formula & space group & case & theory & remark & electron band mass [m0] & experiment \\
\hline
BaNa2S2 & P-3m1 & - & PBE+D3(BJ) & - & 0.28 & - \\
CdGeO2 & P4mm & at 1 GPa & r²SCAN+rVV10 & - & 0.46 & - \\
LaNbO8TaY & #3 & +1.5% biaxial strain in the (001) plane, other dimensions held & PBE & - & 2.50 & - \\
AlNbC2 (aluminum niobium carbide) & #186 & - & r2SCAN & - & 0.34 & - \\
AlBN2 & #38 & at 1 GPa & rVV10 & - & 0.45 & - \\
P4Si2Sr3 & #15 & on the lattice of Sr3Si2As4 & PBEsol+D3 & - & 0.41 & - \\
Ba2SrTi3O9 & Cmmm & -1.6% uniaxial strain along [100] & r2SCAN & doubtful: the result may have an error that comes from the set-up or the analysis & 0.63 & - \\
Li2TaNbO6 (lithium tantalum niobium oxide) & #146 & - & PW91 & doubtful & 1.51 & - \\
MoSe2Te2W & #187 & -1.2% biaxial strain in the (0001) plane & LDA & - & 0.41 & - \\
NaCdBO3 & C2/c & - & LAK & - & 0.44 & - \\
GeN4SiZn2 & #7 & +2% biaxial strain in the (001) plane & PBEsol & - & 0.24 & - \\
KSrIn3P4 & P-43m & - & PBEsol & - & 0.07 & - \\
Ge3N4 (germanium nitride) & #220 & - & GLLB-SC & - & 0.23 & - \\
KBiHf2O6 (potassium bismuth hafnium oxide) & #123 & - & r2SCAN & - & 0.47 & - \\
MgZn5O6 & R3 & +2% biaxial strain in the (0001) plane & vdW-DF-cx & - & 0.19 & - \\
Mg2Zn3O5 & Imm2 & -2% uniaxial strain along [100] & PBE+D3(BJ) & - & 0.25 & - \\
Ba2AlTaO6 (barium aluminum tantalate) & #123 & - & PBEsol & doubtful & 0.41 & - \\
zinc-blende indium phosphide & - & +2.4% biaxial strain in the (001) plane, other dimensions held & r2SCAN & - & 0.06 & unstrained InP (zincblende, F-43m): electron mass = 0.08 m_e (298 K) \\
HfZrO4 (HZO) & #7 & +1% biaxial strain in the (100) plane & PBE & doubtful & 2.05 & - \\
Hf4Sn2SiGeO16 & Pmmm & +1% uniaxial strain along [010] & PBE & - & 0.34 & - \\
La2S2Te & #139 & - & PBEsol & - & 0.38 & - \\
w-BN & P63mc & -1.5% uniaxial strain along [0001] & PBE & - & 0.41 & - \\
ZnSiO3 (zinc metasilicate) & #12 & +3% uniaxial strain along [010], other dimensions held & LDA & - & 0.33 & - \\
BP (boron phosphide) & #187 & -1% biaxial strain in the (0001) plane & r2SCAN & - & 0.32 & unstrained BP (zincblende, F-43m): electron mass = 0.67 m_e (300 K) \\
Cd6SeSTe4 & P3 & +2.4% uniaxial strain along [1-100] & PBE & - & 0.06 & - \\
cubic perovskite cesium cadmium fluoride & - & +3.6% uniaxial strain along [001] & GLLB-SC & - & 0.48 & - \\
Li5AgO2S & P4/mmm & +1.5% uniaxial strain along [100] & r2SCAN & doubtful & 0.80 & - \\
rhombohedral barium titanate & - & -0.8% uniaxial strain along [0001] & GLLB-SC & - & 1.19 & unstrained BaTiO3 (phase not stated): electron mass = 10 m_e (smallest effective mass, slightly oxygen-deficient) \\
rock-salt potassium hydride & - & - & r2SCAN & - & 0.52 & - \\
GaAl3O6 (gallium aluminum oxide) & #146 & +3% uniaxial strain along [0001], other dimensions held & PBE+D3(BJ) & - & 0.36 & - \\
AlGaP2 (aluminum gallium phosphide) & #156 & - & PBEsol & - & 0.28 & - \\
MgSeSnTe & #160 & - & PBE+D3(BJ) & - & 0.32 & - \\